DFT results

Within r2SCAN, AgAuRe$_2$O$_8$ (I$\bar{4}$, #82) is found to have a formation energy of -1.26 eV per atom. HfTi$_2$ZrO$_8$ (Pmm2, #25) was studied in PBE (remark: doubtful: it includes the strain energy of another functional's geometry), where its formation energy equals -3.26 eV per atom. Within r2SCAN, Ti2CoCu (P4/mmm) is found to have a formation energy of -0.16 eV per atom. WPtSe4 (P2/m) was studied in rVV10, where its formation energy equals -0.17 eV per atom. Hf$_5$Al$_2$C$_3$ (R$\bar{3}$m, #166) was studied in SCAN (remark: doubtful: it includes the strain energy of another functional's geometry), where its formation energy equals -0.87 eV per atom. Ti$_3$VSi$_4$ (Pmmm, #47) was studied in PBEsol, where its formation energy equals -0.55 eV per atom. NbSi$_4$C$_3$Ge$_2$ (P3m1, #156) was studied in SCAN (remark: doubtful: it includes the strain energy of another functional's geometry), where its formation energy equals 0.10 eV per atom. AuPSn$_2$O$_6$ (Pmm2, #25) was studied in MACE-MPA-0 (machine-learned potential), where its formation energy equals -1.12 eV per atom. CoNiSi$_4$ (R$\bar{3}$m, #166) was studied in r2SCAN+rVV10, where its formation energy equals -0.44 eV per atom. Within PBE, BaMgHfTiO$_6$ (F$\bar{4}$3m, #216) is found to have a formation energy of -2.83 eV per atom. HfTi$_2$VSi$_4$ (Pmm2, #25) was studied in PW91 (remark: doubtful: it includes the strain energy of another functional's geometry), where its formation energy equals -0.41 eV per atom. Within LDA, NaCuBr$_2$ (P4/mmm, #123) is found to have a formation energy of -1.06 eV per atom.